Simulation summary

At the OFR2 level, Ca1 O6 Rh2 in No. 162 shows a density of states N(E) averaged over approximately EF ± 0.4 eV of 0.558 states/eV per atom, a spin polarisation in the vicinity of the Fermi level of -21.81 % and a maximum site-projected spin moment of 0.927 Bohr magnetons.